Calculated properties

Re atom occupying an Ta site in amorphous Ir₄₅Ta₅₅, average over sites by PBEsol on r2SCAN geometries (remark: not checked against measurements; a learned potential made the glass; only 2 sites gave a value) → substitution energy relative to bulk Re and bulk Ta -0.01 eV
Ni substituting for Ru at the coincidence interface of RuAl(110) with Ta-terminated WC-type TaN(0001), substituting on the most open Ru site, one solute atom per 1.51 nm², matched at 6:10 surface cells, rotated by 24.7°, TaN strained by 1.6% and -0.5% by r2SCAN (remark: not checked against measurements; an idealized interface, with no sites tried inside the TaN) → energy change on moving the solute from a substitutional site in bulk RuAl to the segregation site 0.72 eV
α-cristobalite SiO2(101) with 2.4 OSiMe3 and 2.4 OH per nm², C atom (in a molecule with no bond to the surface; bonded to 3 H and N; one of 6 alike) of intact adsorbed ZrCp(NMe2)3, coverage 0.61 per nm² by r2SCAN on r2SCAN+rVV10 geometries (remark: one of several forms of this termination) → ground-state Bader charge of C 0.40 e, final-state Bader charge of C, including the core-hole charge -0.73 e, number of electrons gained by the adsorbate on core-hole formation from Bader analysis, which overestimates the charge transfer 0.04, range of initial-state C 1s core-level shifts among like atoms (max − min) 0.22 eV
F at an N vacancy near the interface of hexagonal BN with monolayer WSe₂, 1.9 Å into the h-BN from interface 1 by r2SCAN+rVV10 (remark: one site in one model; includes a wider rearrangement of the stack; its depth differs with its charge; not checked against measurements) → binding energy of F relative to a free F atom (positive if bound), charge state 0 before and after binding 6.10 eV, ΔE_b (positive if bound) vs. a free F atom, E_F = E_v of monolayer WSe₂ 4.67 eV, E_b relative to an isolated F atom (positive if bound), E_F at midgap of monolayer WSe₂ 5.37 eV, binding energy of F relative to the free atom (positive = bound), Fermi energy at the conduction band edge of monolayer WSe₂ 6.08 eV
β-Ga₂O₃, Mg_Ga–Mg_Ga, charge +1, spin 3/2, on the Ga site with 6 O at a mean 2.00 Å and the Ga site with 6 O at a mean 2.00 Å, about C1 symmetry, nucleus: O with 2 Ga at 1.91 to 2.10 Å and 1 Mg at 2.14 Å, 3.15 Å from the atom with the most spin by HSE06 → isotropic part of the ¹⁷O hyperfine tensor -17.5 MHz, anisotropic part b of the ¹⁷O hyperfine interaction (A∥ = a_iso + 2b) -43.2 MHz, ¹⁷O quadrupolar coupling constant C_Q -14.0 MHz, quadrupole asymmetry parameter 0.43, integrated spin magnetization in the atom's Voronoi volume 0.877 electrons, s-projected spin magnetization within the atom's PAW sphere 0.013 electrons
TS geometry for migration of atomic nitrogen into Ru(101̄1), 10.6 atoms of N per nm² adsorbed (7 per cell), weakest-bound atom between its most favourable site at most 2.15 Å below the surface and its most favourable site 2.15–4.3 Å below, the others remaining on the surface by rev-vdW-DF2 → height of N relative to the top atomic plane of the clean surface -2.56 Å, minimum N–Ru interatomic distance 1.84 Å, distance between N and its nearest N neighbour in the adsorbed layer 4.31 Å, Bader charge on N -0.88 e
Al(111) with no preadsorbed species, band of the Mo-F stretch of F bonded to Al and Mo (the 3rd highest in wavenumber of 3 such; one mode per cell) at the reacting site after the step MoF6 → MoF5* + F*, A_cell = 1.1 nm² by PBEsol (remark: the product may have lower forms) → mean bond distance of the stretching bonds 2.171 Å
the aqueous cleavage of the Ge-Ge bond of GeH2(GeH3)-GeH3 (a cluster model of germanium) by F⁻, 1 further explicit water, etchant at 1 mol/L, an alternative to the lowest path found, direct path with no adduct by LC-ωPBE-D3(BJ)/SMD//B3LYP-D4 (remark: this method missed its lab check; rough, as a constrained structure stands in for a saddle; with so few waters the barrier may be far off; ωB97M-V's barriers for Ge and SiGe are far above those from measured etch rates) → activation free energy at 25 °C (largest rise from the reactants or any earlier minimum) 138.3 kJ/mol
amorphous indium gallium zinc oxide with an atomic ratio of In:Ga:Zn = 1:4:1, Zn atom (bonded to 4 O; to 5 O without the defect; 1.81 Å from the defect) at an O vacancy (charge 0; the missing O was bonded to 1 In, 1 Ga and 2 Zn; nearest metals Zn at 1.7 Å, In at 1.7 Å, Zn at 1.8 Å, Ga at 2.4 Å and Ga at 3.6 Å) by HSE06 on r2SCAN geometries (remark: such values missed their lab check; a learned potential made the glass; the sign means little, as η is near 1) → ⁶⁷Zn NQCC (C_Q) -17.9 MHz
Si(OSiH₃)(SiH₃)₂-H + ClO⁻ reaction in water oxidizing the Si-H bond (cluster model of silicon's native oxide), 3 additional explicit water molecules, 1 M etchant, stepwise oxidation by r2SCAN-D4/SMD//B3LYP-D4 (remark: this method missed its lab check) → free energy of the pre-reaction complex with respect to the isolated reactants at 25 °C 27.5 kJ/mol, Gibbs free energy of the intermediate (adduct) relative to the separated reactants at 25 °C 19.2 kJ/mol, Gibbs energy of the second transition state relative to the separated reactants, H–O forms, Si–H breaks and O–Cl breaks, 25 °C 32.7 kJ/mol, relative Gibbs energy of the post-reaction complex (25 °C, separated reactants as zero) -390.6 kJ/mol
vanadium in place of an zirconium atom in amorphous Ru₅₀Zr₅₀, average over sites by r2SCAN (remark: not checked against measurements; a learned potential made the glass; only 1 site gave a value) → substitution energy relative to bulk V and bulk Zr 1.16 eV
Si-I, Se_Si–Hᵢ, defect charge 0, electron spin 1/2, point symmetry close to C_3v by PBEsol on HSE06 geometries (remark: the cell is far too small for this state) → total spin-up minus spin-down population of the H atoms 0.01 electrons, total spin-up minus spin-down population of the Se atoms 0.04 electrons, total spin-up minus spin-down population of the Si atoms 0.96 electrons
a shorted capacitor of wurtzite Al0.67Sc0.33N (0001) on Pt(111) and under W(110), 8 cation planes thick, ordered alloy with zigzag chains of the rarer cation, fcc Pt and bcc W strained to fit the film, abrupt single-domain model, polarized away from the top interface, planes counted from the interface that the polarization points away from by r2SCAN+rVV10 (remark: not checked against measurements; an electrode reconstructed) → out-of-plane polar cation–anion displacement δ_z in cation plane 1 0.56 Å, out-of-plane polar cation–anion displacement δ_z in cation plane 2 0.54 Å, out-of-plane polar cation–anion displacement δ_z in cation plane 3 0.54 Å, out-of-plane polar cation–anion displacement δ_z in cation plane 4 0.54 Å, out-of-plane polar cation–anion displacement δ_z in cation plane 5 0.54 Å, out-of-plane polar cation–anion displacement δ_z in cation plane 6 0.54 Å
amorphous In-Ga-Zn oxide (In:Ga:Zn = 3:1:1), O atom (neighbours In at 2.05 Å (which has 5 O), In at 2.06 Å (5 O), In at 2.28 Å (6 O)), defect-free, quenched sample 5, 1 eV broadening, energy scale calibrated to ZnO's measured peak by r2SCAN with half a core hole (remark: such values missed their lab check; a learned potential made the glass) → O K-edge XANES onset energy at σ = 0.25 Mb 530.97 eV, centroid energy of the O K-edge absorption spectrum between 528 and 548 eV 538.37 eV, X-ray absorption peak energy E_p (O K edge, 1st of 3 peaks) 533.4 eV, E_peak (O K-edge XAS, 2nd of 3 peaks) 537.6 eV, O K-edge absorption peak energy (3rd of 3 peaks) 547.1 eV
amorphous InGaO_x (In/Ga = 2/1), O atom (bonded to 2 In and 1 Ga; 2.85 Å from the defect) at interstitial H (charge -1; as H on metal; nearest metals In at 1.8 Å, In at 2.0 Å, Ga at 2.4 Å, Ga at 3.3 Å and Ga at 3.6 Å) by LAK on r2SCAN geometries (remark: such values missed their lab check; a learned potential made the glass; usually not the lowest form at this charge) → C_Q(¹⁷O) 4.89 MHz
surface reaction SiHF_ads → SiH_ads + F_ads on CoSi₂(110), Co/Si termination by optB88-vdW//rev-vdW-DF2 (remark: not checked against measurements) → reaction energy for separately adsorbed reactants and products -0.11 eV